Formula, Symmetry, System, Theory, Result
rhombohedral CoPd (11-20) surface, R-3m, 6.6-Å-thick slab, DFT (PBEsol), net magnetic moment μ 1.12 μB per atom
rhombohedral ordered Hf0.75Ti0.25C, R-3m, "neutral vacancy on the Hf sublattice (V_{Hf}) (site 1 of 2), 32-site supercell, all Δμ = 0 relative to the elemental phases", PET-OMat-S (machine-learned potential), ΔEf 9.13 eV
monoclinic AlGaInN3, C2/m, -, MACE-MPA-0 (machine-learned potential), E_form -0.26 eV per atom
rhombohedral Al7Cu, R-3m, "neutral Al antisite on the Cu site (Al_{Cu}), supercell of 32 atoms", DFT (LDA), density of states within about 0.4 eV of the Fermi energy 0.353 states/eV per atom